4H-SiC, complex formed by aluminum incorporated on the silicon sublattice and beryllium incorporated on the silicon sublattice, lowest-energy structure taken separately for each charge by hybrid DFT (HSE06) (remark: the spin is unsure; the pair may not be bound; its two charges lie on unlike sites or axes; not checked against measurements) -> thermodynamic transition level ε(-1/-2) relative to the valence band maximum at a hydrostatic volumetric strain of -1.5% 0.947 eV, thermodynamic transition level ε(-1/-2) relative to the valence band maximum at a hydrostatic volumetric strain of +1.5% 0.929 eV, CTL (-1/-2) referenced to the valence band edge, -2% in-plane biaxial strain on (001) 1.036 eV, CTL (-1/-2) referenced to the valence band edge, +2% in-plane biaxial strain on (001) 0.714 eV, defect level E(-1/-2) − Ev in the most stable orientation, uniaxially stressed along [100] to -1% strain 0.930 eV, defect level E(-1/-2) − Ev in the most stable orientation, uniaxially stressed along [100] to +1% strain 0.886 eV